Q: What does r2SCAN+rVV10 give for monoclinic Sr2C3 (1 1 0) in C2/m?
A: The E_surf is 1.05 J m-2.